[HSE] H_i near the interface of In₀.₅Ga₀.₅P grown pseudomorphically on GaAs(001), 5.3 Å into In₀.₅Ga₀.₅P off interface 1, relaxed to 1 P bond(s) at charge +1 and to 1 Ga bond(s) at charge -1 (remark: one site in one model; a metastable level; its depth differs with its charge; this method missed its lab check): E(0/-1) − EV, with EV of In₀.₅Ga₀.₅P = 0.85 eV, depth of the (0/-1) level below the In₀.₅Ga₀.₅P conduction band minimum = 0.90 eV